[rVV10] SnTi2S6 [C2/m], cell parameters taken from SnTi2Se6: calculated smallest direct gap = 0.889 eV
[r2SCAN meta-GGA] LaInSe2 [Amm2]: formation energy = -1.60 eV per atom
[rVV10] Ti2WMoS2Se6 [Pmm2], (010) plane strained biaxially by -2%: volume = 20.7 Å³ per atom
[HISS] TaNb3Mo4 [Pmmm]: density of states within about 0.2 eV of the Fermi level = 0.546 states/eV per atom
[r²SCAN+D3(BJ)] PCl3 [P63], pressure: 0.5 GPa: volume = 27.7 Å³ per atom
[HSE06 hybrid DFT] InGaAl2P4 [I-4]: formation energy = -0.57 eV per atom
[r2SCAN meta-GGA] NaLaSeS [C2/m]: mean electronic relative permittivity = 5.049, long-wavelength refractive index (mean over directions) = 2.247
[mBEEF] WNb2C3 [Amm2], cell parameters taken from WMo2C3: density of states within about 0.2 eV of the Fermi level = 0.533 states/eV per atom
[optB86b-vdW] D019 Fe3Ga [P63/mmc]: net magnetic moment = 1.57 μB per atom
[HSE06 hybrid DFT] SrPt3Al2 [P6/mmm]: formation energy = -1.17 eV per atom
[HSE06 hybrid DFT] Sr4CdHgAs4 [Cm], (001) biaxial strain, ε_∥ = +1%, ε_⊥ = 0: mean distance to the nearest neighbour = 2.900 Å, shortest distance from Cd to its first shell of neighbours = 2.715 Å, longest distance from Cd to its first shell of neighbours = 2.900 Å
[r2SCAN meta-GGA] CuAu-I-type MnPd (remark: not the ground state; doubtful): mean Fermi velocity = 6.692 10⁵ m/s
[HSE06 hybrid DFT] CaLaCuGa [F-43m]: volume = 25.1 Å³ per atom
[SevenNet-l3i5 (machine-learned potential)] PdAu4Sn [C2/m], (010) plane strained biaxially by +1.5%: lowest optical phonon at the zone centre (negative if imaginary) = 33.68 cm⁻¹
[r²SCAN+D4] Bi2Sb4O8Te [P-1]: formation energy = -1.21 eV per atom
[DFT (PBEsol)] L10 PtPd [P4/mmm]: volume = 14.9 Å³ per atom